Formula, Symmetry, System, Theory, Result
BiSbSeTe2, -, "2D sheet, +1.5% uniaxial strain along a shortest lattice vector", PET-OMat-S (machine-learned potential), strain energy 1.142 meV/atom; uniaxial membrane stress (negative in compression) 0.735 N/m
SnSi6C7, #119, -2% biaxial strain in the (001) plane, DFT (PBE), strain energy 11.45 meV/atom; ⟨σ_∥⟩ (tension positive) -8.319 GPa
LiCr2InF8, #97, +1.2% biaxial strain in the (001) plane, CHGNet 0.3.0 (machine-learned potential), strain energy 1.151 meV/atom; ⟨σ_∥⟩ (tension positive) 1.110 GPa
spinel ZnIn2O4, #227, "+2.4% uniaxial strain along [001], other dimensions held", WC, strain energy 4.676 meV/atom; axial stress under uniaxial loading (tensile positive) 4.803 GPa
TiSi2O6, C222, +3% shear strain between [001] and [100], DFT (PBE), strain energy 0.871 meV/atom; τ_shear 0.637 GPa
Cd2SSe, #31, +2.4% shear strain between [100] and [010], DFT (PBEsol), strain energy 0.709 meV/atom; τ_shear 0.354 GPa
awaruite (FeNi3), -, -1% biaxial strain in the (001) plane, EAM (force field), strain energy 2.677 meV/atom; ⟨σ_∥⟩ (tension positive) -4.338 GPa
Pb5SnS4Se2, #12, +3% uniaxial strain along [010], DFT (PBE), strain energy 4.438 meV/atom; axial stress under uniaxial loading (tensile positive) 1.741 GPa
RuNiBi2, #164, "+1.6% biaxial strain in the (0001) plane, other dimensions held", MACE-MPA-0 (machine-learned potential), strain energy 6.316 meV/atom; ⟨σ_∥⟩ (tension positive) 2.975 GPa
elpasolite Cs2LiYCl6, -, -2.4% uniaxial strain along [001], DFT (PBE), strain energy 0.924 meV/atom; axial stress under uniaxial loading (tensile positive) -0.408 GPa
ScGa3N4, #221, +0.5% biaxial strain in the (110) plane, GFN1-xTB (tight binding), strain energy 0.380 meV/atom; ⟨σ_∥⟩ (tension positive) 1.247 GPa
CoNiB, #69, -2.4% biaxial strain in the (100) plane, SevenNet-0 (machine-learned potential), strain energy 11.48 meV/atom; ⟨σ_∥⟩ (tension positive) -9.103 GPa
2H-SiC, P63mc, +2.25% shear strain between [0001] and [1-100], GFN1-xTB (tight binding), strain energy 1.919 meV/atom; τ_shear 2.415 GPa
Pb3Sn2S5, #12, +1.12% shear strain between [100] and [010], PET-MAD-S 1.6 (machine-learned potential), strain energy -7.772 meV/atom; τ_shear 0.189 GPa
2H-WSe2, -, "+1.6% uniaxial strain along [1-100], other dimensions held", MACE-MPA-0+D3(BJ) (machine-learned potential), strain energy 3.045 meV/atom; axial stress under uniaxial loading (tensile positive) 2.876 GPa
PbS2, I4/mcm, -0.5% biaxial strain in the (100) plane, DFT (PBEsol), strain energy 0.229 meV/atom; ⟨σ_∥⟩ (tension positive) -0.299 GPa